Simulation summary

r²SCAN+rVV10 gives a cubic SiGe(110)/B1 LiF(100) stack a W_sep of 0.244 J/m2, a minimum atom–atom distance between film and substrate of 1.73 angstrom and an interfacial dipole energy of 1.91 eV.

r²SCAN+rVV10 predicts that a TiO2(100) (P4_2/mnm)/orthorhombic AlTaO4(010) stack has a W_sep of 1.02 J/m2, a minimum atom–atom distance between film and substrate of 1.78 angstrom and an interfacial dipole energy of 0.773 eV.

r²SCAN+rVV10 predicts that bilayer NbSe2 (remark: this method failed a lab check: work of separation) has a work of separation W_sep of 0.376 J/m2.

r²SCAN+rVV10 predicts that a cubic PtSn2(111)/tetragonal Ta2Se(001) stack has a W_sep of 0.514 J/m2, a minimum atom–atom distance between film and substrate of 2.97 angstrom and a work function of PtSn2 minus that of Ta2Se of 0.579 eV.

r²SCAN+rVV10 gives a rhombohedral LiTaO3(11-20)/rhombohedral LiNbO3(11-20) stack a W_sep of 3.11 J/m2, a minimum atom–atom distance between film and substrate of 2.01 angstrom and an interfacial dipole energy of 0.0337 eV.

r²SCAN+rVV10 predicts that a cubic SrCl2(110)/hexagonal LaSeF(10-10) stack, coincidence cell 2 has a W_sep of 0.505 J/m2, a minimum atom–atom distance between film and substrate of 2.58 angstrom and an interfacial dipole energy of -0.213 eV.

r²SCAN+rVV10 predicts that P4/mmm Sr2Nb5O9(001) on Fm-3m NaBr(100) (remark: this method failed a lab check: work of separation) has a W_sep of 0.991 J/m2.

r²SCAN+rVV10 gives a hexagonal CdS(10-10)/orthorhombic InS(010) stack a W_sep of 0.663 J/m2, a minimum atom–atom distance between film and substrate of 2.55 angstrom and an interfacial dipole energy of -0.556 eV.

r²SCAN+rVV10 predicts that a cubic BaMoO3(111)/orthorhombic Ni3B(010) stack has a W_sep of 3.10 J/m2, a minimum atom–atom distance between film and substrate of 1.89 angstrom and a work function of BaMoO3 minus that of Ni3B of -0.507 eV.

r²SCAN+rVV10 predicts that P42/nmc ZrO2(101) on R3m InSe(0001) has a W_sep of 0.348 J/m2, a minimum atom–atom distance between film and substrate of 3.09 angstrom and an interfacial dipole energy of 0.313 eV.

r²SCAN+rVV10 predicts that a cubic TbHg(100)/cubic BaSnO3(100) stack (remark: this method failed a lab check: work of separation) has a W_sep of 1.39 J/m2.

r²SCAN+rVV10 gives a face-centered cubic Pd(100)/C49 ZrSi2(010) stack, coincidence cell 3 a W_sep of 5.07 J/m2, a minimum atom–atom distance between film and substrate of 2.32 angstrom and a work function of Pd minus that of ZrSi2 of -0.248 eV.

r²SCAN+rVV10 predicts that a rhombohedral Al4C3(0001)/orthorhombic P(010) stack has a W_sep of 0.502 J/m2, a minimum atom–atom distance between film and substrate of 2.68 angstrom and an interfacial dipole energy of -0.215 eV.

r²SCAN+rVV10 gives a t-ZrO2(101)/monoclinic SrSiO3(10-1) stack, coincidence cell 3 a W_sep of 1.05 J/m2, a minimum atom–atom distance between film and substrate of 2.06 angstrom and an interfacial dipole energy of 0.338 eV.

r²SCAN+rVV10 predicts that an orthorhombic CaSO4(001)/hexagonal In2Se3(10-10) stack, coincidence cell 2 has a W_sep of 0.628 J/m2, a minimum atom–atom distance between film and substrate of 2.24 angstrom and an interfacial dipole energy of -0.548 eV.

r²SCAN+rVV10 predicts that a cubic PbS(100)/cubic NaBr(100) stack has a W_sep of 0.499 J/m2, a minimum atom–atom distance between film and substrate of 2.95 angstrom and an interfacial dipole energy of 0.189 eV.

r²SCAN+rVV10 gives Pm-3m ZrIr3(110) on Im-3m Ta(110) a W_sep of 6.05 J/m2, a minimum atom–atom distance between film and substrate of 2.51 angstrom and a work function of ZrIr3 minus that of Ta of -0.218 eV.

r²SCAN+rVV10 predicts that Im-3m Cr(100) on Pmn21 Ag3PS4(100) (remark: this method failed a lab check: work of separation) has a W_sep of 2.46 J/m2.

r²SCAN+rVV10 gives P42/mnm SnO2(110) on P63mc ZnO(10-10) a W_sep of 1.20 J/m2, a minimum atom–atom distance between film and substrate of 1.91 angstrom and an interfacial dipole energy of 0.636 eV.

r²SCAN+rVV10 gives P-4m2 AlGaAs2(100) [zincblende (110)] on R-3m Ba3V2O8(01-12) a W_sep of 1.32 J/m2, a minimum atom–atom distance between film and substrate of 1.85 angstrom and an interfacial dipole energy of 2.54 eV.

r²SCAN+rVV10 gives a cubic BaF2(110)/hexagonal GaS(0001) stack a W_sep of 0.216 J/m2, a minimum atom–atom distance between film and substrate of 3.35 angstrom and an interfacial dipole energy of -0.136 eV.

r²SCAN+rVV10 gives an orthorhombic BiNbO4(100)/foordite SnNb2O6(100) stack, coincidence cell 2 a W_sep of 0.556 J/m2, a minimum atom–atom distance between film and substrate of 2.19 angstrom and an interfacial dipole energy of -0.146 eV.

r²SCAN+rVV10 gives a hexagonal WSe2(0001)/tetragonal AuI(001) stack a W_sep of 0.251 J/m2, a minimum atom–atom distance between film and substrate of 3.56 angstrom and an interfacial dipole energy of 0.0446 eV.

r²SCAN+rVV10 predicts that a body-centered cubic W(100)/zircon-type ZrSiO4(110) stack, coincidence cell 2 (remark: this method failed a lab check: work of separation) has a W_sep of 1.73 J/m2.